Calculated properties

compound; method; work of separation [J/m²]; shortest distance across [Å]; interface dipole [eV]
tetragonal YVO4 (110)/cubic ZnRh2O4 (111) interface; r2SCAN+rVV10; 1.00; 2.00; 0.65